| formula | symmetry | functional | remark | result |
|---|---|---|---|---|
| Pd7Pt2Ga2 | Imm2 | r2SCAN | - | imaginary part of the interband dielectric function at 3 eV 12; imaginary part of the interband dielectric function at 5 eV 5.1 |
| KC6O3NH2Cl2 | P-1 | r²SCAN+rVV10 | - | electron effective mass at 26° from [11−1] 5.7 m0; electron effective mass at 10° from [111] 12 m0; electron effective mass at 28° from [1−10] 26 m0 |
| K3Y3HfSe8 | R-3m | r²SCAN+rVV10 | - | CBM effective mass 0.64 m0 |
| Y3Zn9In2 | Immm | r2SCAN | - | per-atom electron population of the occupied In(5p) states 3.2; centre of gravity of the occupied In 5p states with respect to the Fermi energy -2.99 eV |
| α-cerium disulfide | - | r2SCAN | - | magnetization 0.17 T; spin polarization ratio at the Fermi level 97 % |
| iron(II) selenate | Pmn2_1 | r²SCAN+U | - | avg. Bader charge (Fe) 1.57 e; avg. Bader charge (Se) 2.97 e; avg. Bader charge (O) -1.13 e |
| LaRhPt4 | Cmmm | r2SCAN | - | unscreened plasma frequency 4.32 eV; rms Fermi velocity ⟨v_F²⟩^(1/2) 4.92 ×10⁵ m/s; ρ0 × λ 13.8 ×10⁻¹⁶ Ω m²; lowest Drude plasma frequency 3.77 eV; largest principal value of ωp 5.08 eV; best-axis ρλ 9.90 ×10⁻¹⁶ Ω m² |
| Y2MnFeGe2C | Cm | r2SCAN | - | average volume of yttrium atoms by Bader partitioning 15.2 Å3; average volume of manganese atoms by Bader partitioning 13.1 Å3; average volume of iron atoms by Bader partitioning 13.6 Å3; average volume of germanium atoms by Bader partitioning 23.3 Å3; average volume of carbon atoms by Bader partitioning 14.7 Å3 |
| LiBiZnF6 | P-31c | r2SCAN | - | average volume of lithium atoms by Bader partitioning 2.9 Å3; average volume of bismuth atoms by Bader partitioning 17.4 Å3; average volume of zinc atoms by Bader partitioning 8.4 Å3; average volume of fluorine atoms by Bader partitioning 14.5 Å3 |
| AlTa3(PO4)6 | R3 | r2SCAN | - | bulk modulus divided by modulus of rigidity 1.87; longitudinal wave velocity 6.24 km s⁻¹; transverse sound velocity 3.49 km s⁻¹; vm 3.88 km s⁻¹; TD 482 K; glass limit of κ_lat 1.3 W/mK |
| SrIr4Si2 | P4_2/mnm | r2SCAN | - | main component Vzz of the EFG tensor at Sr -4.13 ×10²¹ V/m²; EFG asymmetry parameter η at the Sr site 0.57; magnitude of e²qQ/h at the Sr site 30.5 MHz; frequency of the uppermost Sr NQR line 4.95 MHz; main component Vzz of the EFG tensor at Si 2.35 ×10²¹ V/m²; EFG asymmetry parameter η at the Si site 0.14 |
| MgFe2Cl8 | C2/m | r²SCAN+U+rVV10 | - | maximum integrated spin magnetization within an atomic sphere 3.85 μ_B |
| MnAu4 | I4/mmm | r2SCAN | - | electronic density of states N(EF) with SO coupling 0.34 per eV per atom |
| Mg6PdSn | P4/mmm | r2SCAN | metallic, and in good metals electrons carry most of the heat | bulk modulus divided by modulus of rigidity 2.12; longitudinal wave velocity 4.87 km s⁻¹; transverse sound velocity 2.62 km s⁻¹; vm 2.92 km s⁻¹; TD 320 K; glass limit of κ_lat 0.76 W/mK |
| Rh2FeGa | P4/mmm | r2SCAN | - | unscreened Drude plasma frequency ħω_p 2.66 eV; lowest bare plasma energy over all polarisations 2.30 eV; lowest bulk plasmon energy 19.33 eV; solar absorptivity of the opaque material 44 %; daylight transmittance of a 10 nm film 16 %; width of the energy range where the principal components of Re ε differ in sign 0.00 eV |
| Y4Au3Zn | Pmm2 | r2SCAN | - | resistivity × MFP, worst axis 27.5 ×10⁻¹⁶ Ω m² |